## RuTi (No. 221), chromium at the ruthenium position
r2SCAN results
Cr Bader charge: -0.49 e
Cr site moment, m(Cr): 0 Bohr magnetons
trace of the relaxation volume tensor: -1.6 Å^3
shortest Cr-Ti interatomic distance: 2.61 angstrom
shortest Cr-Ru interatomic distance: 3.07 angstrom

## (111) SrTiO3/BaZrO3 perovskite SL, P1 phase, stress-free 1/1 cation-layer sequence, a ≤ b ≤ c along the pseudocubic axes
LDA results
remark: not checked against measurements; its symmetry isn't settled
a-axis length: 3.990 angstrom
b lattice parameter: 3.990 angstrom
lattice constant c: 4.028 angstrom
volume per f.u.: 64.11 Å^3
average cation–anion–cation bond angle between linked octahedra: 170.3 deg

## pristine molybdenum (110) substrate, Cl atom (bonded to 3 Mo of the surface) of reacted WOCl4 (split into Cl3OW (on Mo) and Cl (on Mo)), 0.89 nm⁻² coverage
RPBE ΔSCF on r2SCAN+rVV10 geometries results
remark: not checked against measurements; other products may be lower
BE(Cl 2p3/2) + Φ(adsorbate-free surface) − BE(Cl 2p3/2, Cl bonded to W in WOCl4 gas): -2.06 eV

## product complex of the gas-phase ligand exchange Ni(tmeda)Cl2 + Al(CH3)3 → Ni(tmeda)(CH3)Cl + Al(CH3)2Cl, triplet; tmeda: tetramethylethylenediamine
ωB97X-V results
Al–Cl distance (bond formed in the reaction): 2.27 angstrom
Mayer bond order for the aluminum–chlorine bond established in the course of the reaction: 0.69

## zinc-blende GaAs (F-43m), Cr on Ga's site, charge -1, spin 2, about Cs symmetry, nucleus: Ga with 4 As at 2.41 to 2.46 Å, 4.07 Å from the atom with the most spin, mean of 2 alike
HSE06 results
integrated spin magnetization in the atom's Voronoi volume: 0.014 electrons
s-orbital spin population in the atom's PAW sphere: 0.006 electrons
atomic p spin population ρ_p (PAW sphere): 0.005 electrons
d-orbital spin population in the atom's PAW sphere: 0.001 electrons

## amorphous indium zinc oxide with an atomic In:Zn ratio of 5:1, O atom (bonded to 2 In and 1 Zn at 1.93 to 2.16 Å), pristine structure from quench run 5
HSE06 on r2SCAN geometries results
remark: such values missed their lab check; a learned potential made the glass
¹⁷O quadrupole coupling C_Q (eQV_zz/h): -4.20 MHz

## glassy Nb2O5, reaction Nb-O + H2 → Nb-H + H-O of one molecule with one Nb-O bond, 3 typical bonds, averaged
PBE0-D3(BJ) on r2SCAN+rVV10 geometries results
remark: barely checked against measurements; a learned potential made the glass; probably about 0.2 eV too low, to judge by coupled cluster on molecules; the search is unsure in glasses with a metal; reducing the cations instead may be far more favourable; at some sites the attacked bond doesn't fully break; at some sites a higher saddle may lie on the way
energy of the transition state with respect to the separated reactants (free molecule and glass): 1.69 eV

## monoclinic ZrO2, carbon at the oxygen position, O site type: 3 × Zr at mean 2.09 Å, spin polarization 1 μB at q = +5 and 0 μB at q = +4, metastable minimum used for q = +5
HSE06 results
remark: it has rearranged away from the named sites; one charge is never the lowest (negative U); one vibration describes it poorly; such barriers missed their lab check, and real ones can be far lower
Marcus activation energy for electron capture by the defect in charge state +5: 0.52 eV

## amorphous indium zinc oxide with an atomic In:Zn ratio of 1:5, Zn atom (bonded to 5 O; to 4 O without the defect; 3.73 Å from the defect) at interstitial H (charge +1; as a hydroxyl; nearest metals Zn at 2.3 Å, Zn at 2.4 Å, Zn at 2.5 Å, Zn at 2.5 Å and Zn at 2.8 Å)
LAK on r2SCAN geometries results
remark: such values missed their lab check; a learned potential made the glass
C_Q(⁶⁷Zn): -24.0 MHz

## Ru_3 on bare Ge(100)-p(2×2) featuring buckled surface dimers, no passivation, best structure found, including reacted configurations
PBEsol results
remark: the same calculation in r2SCAN+rVV10 missed its lab check; an atom lies within the surface; the lowest form lies wholly beneath the top layer; it reacts with the surface, and a lower structure may well be missing
−E_form per atom of the adsorbed cluster, relative to isolated adatoms (positive = stable): -0.20 eV
energy per metal atom referenced to the bulk phase of the metal: 0.22 eV

## wurtzite AlN (P63mc), C on N's site next to Ti on Al's site, charge -1, spin 1/2, about Cs symmetry, nucleus: Al with 3 N at 1.91 to 1.92 Å and 1 C at 1.92 Å, 3.0 Å from the atom with the most spin
PBEsol on HSE06 geometries results
quadrupole coupling constant C_Q(²⁷Al): -4.59 MHz
integrated spin magnetization in the atom's Voronoi volume: 0.003 electrons

## amorphous In-Ga-Zn-O (In:Ga:Zn = 2:1:3), 36 Zn atoms, pristine structure from quench run 3
r2SCAN results
remark: such values missed their lab check; a learned potential made the glass
average absolute nuclear quadrupole coupling constant C_Q of ⁶⁷Zn across all sites: 22.7 MHz
average absolute nuclear quadrupole coupling constant (C_Q) of ⁶⁷Zn for the 31 sites with 4-fold oxygen coordination: 21.4 MHz

## reaction of ClO⁻ with SiHF-Si in aqueous solution (Si-Si bond oxidation, (100)-like edge of a Si10 cage cluster capped with H), stepwise oxidation mechanism, 3 additional explicit waters, etchant concentration 1 mol/L
B3LYP-D4/C-PCM results
remark: this method missed its lab check; only the oxidant's O transfer was searched, and its Cl transfer may be much faster
free energy rise between the two structures that determine the ωB97M-V barrier (25 °C): 45.2 kJ mol⁻¹

## N_O with added H near the a-SiO2/a-InGaZnO4 interface, within non-crystalline InGaZnO4, 6.3 Å from interface no. 2
TASK results
remark: one site in one model; an unsure charge correction; the same calculation in HSE06 missed its lab check
thermodynamic transition level ε(+2/0) relative to the valence band maximum of amorphous InGaZnO4: 1.01 eV

## isomerization of cyclic CCHCHCHCHCH(ads) to CHCHCHCHCHC(ads) over Al/Ru-terminated RuAl (110)
rev-vdW-DF2 results
remark: not checked against measurements
energy change of the surface reaction, each species adsorbed on its own: -0.06 eV

## CoSi2 (No. 225), phosphorus trapped by the cobalt vacancy
r2SCAN+rVV10 on rescaled r2SCAN geometries results
remark: not checked against measurements
log₁₀ c_v for 50% P trapping at 100 °C (c_v in vacancies per host atom): -24.6
log₁₀ c_v for 50% P trapping at 400 °C (c_v in vacancies per host atom): -13.6
log₁₀ c_v for 50% P trapping at 800 °C (c_v in vacancies per host atom): -8.5

## interstitial O in the SiO2/Si(111) interface region, 0.7 Å into the Si from interface 2, bonded to 2 Si at charge 0, bonded to 2 Si at charge -2
HSE06 results
remark: one site in one model; one charge is only metastable; its rebonding leaves an atom further out short of a bond; the defect moves or rebonds away from this site; its depth differs with its charge; this method missed its lab check
trap energy E_T − E_V for the 0/-1 transition, referenced to the Si valence band: 3.26 eV
E_CBM(Si) − ε(0/-1): -2.14 eV
thermodynamic transition level ε(0/-1) relative to the valence band maximum of amorphous SiO2: 6.90 eV
(0/-1) charge transition level below the CBM of amorphous SiO2: 0.57 eV
trap energy E_T − E_V for the 0/-2 transition, referenced to the Si valence band: 2.32 eV
E_CBM(Si) − ε(0/-2): -1.20 eV

## GaSb (No. 216), Ga-site Cd in the core of the 90° Ga-core Shockley partial, Burgers vector 1/6⟨112⟩, line along ⟨110⟩, glide plane (111), core structure: glide set, with the double-period reconstruction, one defect per 17.3 Å of line
HSE06 on r2SCAN geometries results
remark: not checked against measurements; an electronic state is unsure
lowest-formation-energy charge state in the dislocation core, E_F at midgap: -1 e
ground-state charge of the defect in bulk material away from the dislocation, E_F at the middle of the band gap: -1 e

## In0.5Ga0.5As (110) surface, bare before adsorption, with 8.2 × 10¹⁴ Cl atoms/cm² adsorbed, reaction HCl(g) → Cl(surface) + 1/2 H2(g), lateral cell area of 1.46 nm²
HSE06//r2SCAN+rVV10 results
remark: r2SCAN+rVV10 missed its lab check on metals; a rebuilt layer, which a real surface needn't reach; the alloy is an ordered stand-in
cumulative average reaction energy up to this coverage, starting from zero: -0.59 eV

## F-decorated V_O near the interface between Al2O3 and cation-terminated In0.5Ga0.5As(001), d = 0.1 Å into In0.5Ga0.5As, measured from interface 1 (Al2O3 on the upper, cation-terminated (001) face of In0.5Ga0.5As)
r2SCAN results
remark: one site in one model; includes a wider rearrangement of the stack; not checked against measurements
energy required to remove the F atom to a free neutral atom at fixed defect charge 0: 3.85 eV
energy required to remove the F atom to a free neutral atom at fixed defect charge -1: 5.83 eV
binding energy relative to an isolated F atom (positive if bound) with the Fermi level at the valence band maximum of In0.5Ga0.5As: 4.89 eV
F binding energy E_b (free-atom reference, positive if bound, E_F at In0.5Ga0.5As midgap): 4.80 eV
binding energy relative to an isolated F atom with the Fermi level at the conduction band minimum of In0.5Ga0.5As (positive = bound): 4.70 eV

## beta-Ga2O3 (No. 12), rhenium at the gallium position, 6-fold O-coordinated Ga site, mean distance 2.00 Å, total magnetic moment 1 μB for q = +3 and 2 μB for q = +2
HSE06 results
remark: such values missed their lab check
lattice relaxation energy in charge state +3, starting from the relaxed structure of charge state +2: 0.97 eV
Huang–Rhys factor S for relaxation in charge state +3 from the geometry of charge state +2: 23
effective mode energy in charge state +3, one-dimensional +3/+2 configuration coordinate: 35 meV
lattice relaxation energy in charge state +2, starting from the relaxed structure of charge state +3: 1.03 eV
Huang–Rhys factor S for relaxation in charge state +2 from the geometry of charge state +3: 24
effective mode energy in charge state +2, one-dimensional +3/+2 configuration coordinate: 36 meV

## additional platinum atom in the amorphous HfO2 matrix, q = -1 e, Fermi level in mid-gap, arithmetic mean over the global-minimum sites of the cells
HSE06 on r2SCAN geometries results
remark: not checked against measurements; a learned potential made the glass; the glass settled further in some cells
dissolution energy with respect to a free Pt atom: -0.97 eV

## sapphire (Al2O3), tantalum at the aluminum position, spin state with total moment 1 μB for defect charge +1 and 2 μB for defect charge 0
HSE06 results
(0/+) CTL above the VBM: 5.53 eV
(0/+) CTL below the CBM: 2.59 eV

## hexagonal La2O3 (No. 164), nitrogen at the oxygen position, spin state with total moment 0 μB for defect charge +5 and 1 μB for defect charge +4
r2SCAN results
remark: an unsure charge correction
mass-weighted atomic displacement between the relaxed +5 and +4 charge states: 3.43 amu^½ Å
largest atomic displacement between the +5 and +4 charge states: 0.15 angstrom

## AbbA BccB AbbA BaaB-stacked 4-layer GaS, bottom-up stacking notation, uppercase anions
rev-vdW-DF2 results
remark: not checked against measurements
computed energy gap: 1.75 eV

## SiH(NMe2)3 adsorbed on bare Cu(100), coverage 0.99 per nm², intact
r2SCAN+rVV10 results
slab deformation energy: 0.14 eV
E(adsorbate in adsorbed geometry) − E(relaxed free adsorbate): 0.65 eV
ΔE_int of the deformed adsorbate and slab: -2.17 eV
change in nonlocal dispersion energy on adsorption: -0.84 eV

## amorphous In-Ga-Zn-O (In:Ga:Zn = 4:1:1), Zn atom (bonded to 4 O; 3.11 Å from the defect) at an O vacancy (charge 0; the missing O was bonded to 2 In and 1 Ga; nearest metals In at 1.3 Å, In at 1.9 Å, Ga at 2.6 Å, Zn at 3.1 Å and In at 3.9 Å)
HSE06 on r2SCAN geometries results
remark: such values missed their lab check; a learned potential made the glass
C_Q(⁶⁷Zn): -30.4 MHz

## gaseous AlMe2(SiMe3), name: dimethyl(trimethylsilyl)aluminium
binary-encounter-Bethe (BEB) theory on Hartree-Fock orbitals with an ωB97M-V threshold results
remark: this method missed its lab check
maximum of the total ionization cross section σ_ion(E) for electron collisions: 21.6 Å²

## AlAs, manganese at the aluminum position, ground-state structure at each charge state q
DD-r2SCAN results
remark: not checked against measurements
diagonal component of the isotropic elastic dipole tensor, P_11 = P_22 = P_33 (charge state -1, E_F at VBM, positive for lattice expansion): 2.7 eV

## amorphous SiOₓ with x = 1.75 (modelled as Si40O70), reaction Si-O + HBr → Si-Br + H-O of one molecule with one Si-O bond, at one 1.62 Å bond picked as typical, with the attacked Si bonded to 4 O, and the leaving O to 2 Si at an angle of 127° to the bond
r2SCAN+rVV10 results
remark: this method missed its lab check on reaction energies; the glass is a bond-switching model; the attacked bond doesn't fully break
ΔG of reaction at 25 °C, 1 bar per gas: 1.94 eV
ΔG of reaction at 400 °C, 1 bar per gas: 2.52 eV
ΔG of reaction at 900 °C, 1 bar per gas: 3.27 eV

## reaction Cu(dmap)2* → Cu(CH3N(CH3)CH2CH(CH2)O)(dmap)* + H* on Al-terminated θ-CuAl2(001) precovered with 21.9 Cu per nm², 1.83 nm² cell, dmap: 1-dimethylamino-2-propoxide
harmonic transition-state theory on optB88-vdW//rev-vdW-DF2 results
remark: the same calculation in rev-vdW-DF2 missed its lab check on clean surfaces' barriers; the surface itself rearranges; a bond is so stretched that an adsorbate may be little more than its pieces; the layer has a lower arrangement that the search missed; the layer is metastable; may be too fast, as any rise to the separated fragments isn't counted
200 °C forward rate constant, log10(k/s⁻¹): -5.5
300 °C forward rate constant, log10(k/s⁻¹): -2.3
400 °C forward rate constant, log10(k/s⁻¹): -0.1

## gaseous SiF2(OSiMe3), name: difluoro(trimethylsiloxo)silicon
G0W0@ωB97X-D3(BJ)//ωB97X-D3(BJ) results
remark: not checked against measurements
ionisation energy of occupied level 19, counted from the highest, degenerate levels grouped: 19.7 eV
ionisation energy of occupied level 20, counted from the highest, degenerate levels grouped: 22.4 eV
ionisation energy of occupied level 21, counted from the highest, degenerate levels grouped: 23.4 eV
ionisation energy of occupied level 22, counted from the highest, degenerate levels grouped: 31.1 eV
ionisation energy of occupied level 23, counted from the highest, degenerate levels grouped: 37.2 eV
ionisation energy of occupied level 24, counted from the highest, degenerate levels grouped: 37.7 eV